Within DFT (PBEsol), the band of the umbrella of CH3 bonded to Mo (one mode per cell) at the reacting site after the step O-MoCl4* + AlMe3 → O-MoMeCl3* + AlMe2Cl (earlier: MoCl5 binds at O-H and loses Cl as HCl) on α-cristobalite SiO2(101) with 4.9 single silanols per nm² (1.6 nm² cell) (remark: such values missed their lab check in r2SCAN+rVV10; the product may have lower forms) is found to have a harmonic wavenumber of 1130 cm-1.

interstitial carbon at the coincidence boundary between RuAl(110) and the O-terminated (0001) surface of α-quartz SiO<sub>2</sub> (areal solute density 1/1.26 nm⁻², commensurate 10:6 surface cells, θ = 0°, ε(SiO<sub>2</sub>) = 1.1%, -1%) was studied in DFT (PBEsol) (remark: the same calculation in r2SCAN missed its lab check; an idealized interface, with no sites tried inside the SiO2; the partner has distorted; the interface was relaxed in a higher electronic state; the conductor would break within itself first; the fracture surfaces are metastable; the bare oxygen-rich face may have a lower form), where its Rice-Wang change in the work of separation per solute atom (negative if embrittling) (solute on the RuAl fracture surface) equals -0.27 eV.

Within optB86b-vdW, an antiparallel bilayer of GaSe-type AlSe midway between AbbA BaaB and AbbA CbbC stacking (sites lettered from the bottom, anions in capitals) (remark: not checked against measurements; sensitive to the choice of valence shells) is found to have an energy relative to AbbA BaaB stacking of 12.67 meV per unit cell and an interlayer spacing between the facing atomic planes of 3.384 Å.

An O atom (bonded to 3 Ga at 1.84 to 2.00 Å) (the higher in coupling of 2 such) in Ga<sub>2</sub>O<sub>3</sub> in the amorphous state (sample 8, generated by quenching, no defect introduced) was studied in r2SCAN with semicore states (remark: such values missed their lab check; a learned potential made the glass; the sign means little, as η is near 1), where its quadrupole coupling C_Q of ¹⁷O equals 5.79 MHz.

Substitutional tungsten on the hafnium site next to substitutional barium on the hafnium site in monoclinic HfO<sub>2</sub> [No. 14] (charge +1, spin 1/2, about C1 symmetry, nucleus: Hf with 7 O at 1.97 to 2.62 Å, 2.25 Å from the atom with the most spin) was studied in DD-PBE0 on HSE06 geometries (remark: a lower, rearranged state exists), where its net spin on the atom (in its Voronoi cell) equals -0.013 electrons.

Within DFT (r2SCAN), Zn on Ta's site in amorphous Ni50Ta50 (mean over sites) (remark: not checked against measurements; a learned potential made the glass; only 2 sites gave a value) is found to have a substitution energy (against bulk Zn and bulk Ta) of -0.13 eV.

Within TASK on r2SCAN+rVV10 geometries, a shorted MIM capacitor with a wurtzite AlN(0001) dielectric and Pt(111) electrodes (8 cation planes thick, fcc Pt strained to fit the film, abrupt single-domain model, with 1/3 N removed for each outermost cation at its top interface, polarized away from the top interface) (remark: the same calculation in HSE06 missed its lab check; an electrode reconstructed) is found to have an electron barrier (interface that the polarization points away from) of 3.72 eV, an electron barrier (interface that the polarization points toward) of 4.32 eV, a hole barrier (interface that the polarization points away from) of 2.30 eV and a hole barrier (interface that the polarization points toward) of 1.70 eV.

SiGe (F-43m) with Be on 6.25% of the Si sites (1.5×10²¹ cm⁻³) (ordered alloy, periodic array of neutral dopants, at the undoped r2SCAN lattice, no spin-orbit coupling) was studied in DFT (r2SCAN) (remark: not checked against measurements), where its Fermi level below the valence band edge (undoped host with as many holes in jellium) equals 0.668 eV.

Interstitial carbon next to a substitutional germanium atom in cubic diamond (C) (charge-state-specific ground-state geometry) was studied in hybrid DFT (HSE06), where its relaxation volume (charge +1, Fermi level at the valence band top) equals 20.9 Å³, its relaxation volume (charge +1, Fermi level at the conduction band bottom) equals 21.8 Å³, its slope of the formation energy with tensile biaxial strain in the (001) plane (charge +1, Fermi level at the valence band top, minimum over orientations) equals -1284 meV/%, its slope of the formation energy with tensile biaxial strain in the (001) plane (charge +1, Fermi level at the valence band top, maximum over orientations) equals -756 meV/%, its slope of the formation energy with tensile strain under uniaxial stress along [110] (charge +1, Fermi level at the valence band top, minimum over orientations) equals -654 meV/% and its slope of the formation energy with tensile strain under uniaxial stress along [110] (charge +1, Fermi level at the valence band top, maximum over orientations) equals -329 meV/%.

CH<sub>2</sub>CH<sub>2</sub>OH on Ir(111) in the presence of preadsorbed Cp (1.9 × 10¹⁴ cm⁻²) (1.61 nm² of surface per periodic cell) was studied in optB88-vdW//rev-vdW-DF2 (remark: the same calculation in rev-vdW-DF2 missed its lab check on clean surfaces; the layer has a lower arrangement that the search missed), where its formation energy (against CH4(g), H2O(g) and H2(g)) equals 1.31 eV.

Within rev-vdW-DF2, PH3 adsorbed on bare Cu(110) (coverage 0.93 per nm², intact) (remark: the same calculation in r2SCAN+rVV10 missed its lab check) is found to have an adsorption energy (negative if bound) of -0.92 eV.

Within r2SCAN+rVV10//rev-vdW-DF2, the reaction Mo(N(CH3)2)4* → Mo(N(CH3)2)3* + N(CH3)2* on Si-terminated tetragonal MoSi2(112) precovered with 4.8 H per nm² (1.65 nm² of surface per periodic cell) (remark: the same calculation in rev-vdW-DF2 missed its lab check on clean surfaces' barriers; the saddle has no imaginary mode on a rigid slab; the surface itself rearranges; any barrier to entering the layer is left out) is found to have an energy of the transition state relative to the gas-phase reactant of -2.93 eV.